formula; symmetry; theory; average electron effective mass [m_e]
NaBa2TlI6; R3; PBEsol+D3; 0.91
SrSnSe2; R-3m; r2SCAN; 0.24
HgZn4Te5; P3m1; PBEsol; 0.05
RbCdYBr6; P312; r2SCAN; 0.65
Li2MgSnSe3S; P1; N12; 0.34
BaAl2Po4; I422; r2SCAN; 0.28
titanium orthosilicate; Cmmm; LDA; 0.82
YLuTaAsO8; I-4m2; TASK; 0.72